Calculated properties

Formula	Method	Remark	Formation energy (against CH4(g), NH3(g), SiH4(g) and H2(g)) [eV]
SiN(CH3)2 adsorbed on Mo(321)	RPBE//rev-vdW-DF2	the same calculation in rev-vdW-DF2 missed its lab check	0.44